At the transition-state theory on r2SCAN+rVV10 level, the reaction Ru(tmm)(CO)3 → Ru(tmm)(CO)2* + CO (Ru(tmm)(CO)3 = tricarbonyl(trimethylenemethane)ruthenium) at a full inhibitor layer of butanoic acid (bound by nPrCOOH + OH* → C4H7O2* + H2O; 3.4 per nm²) on amorphous SiO2 with 4.1 OH/nm² (1.45 nm² cell, gas at 10 Pa) (remark: not checked against measurements; an unconfirmed saddle; one patch of a glass that a learned potential made; the separated products may be too high; the slab has a lower form; with estimated vibrations) shows a base-10 logarithm of the per-site net rate in s⁻¹ at 150 °C, assuming no competing reactions of -17.5, a base-10 logarithm of the per-site net rate in s⁻¹ at 250 °C, assuming no competing reactions of -14.4 and a base-10 logarithm of the per-site net rate in s⁻¹ at 350 °C, assuming no competing reactions of -12.4.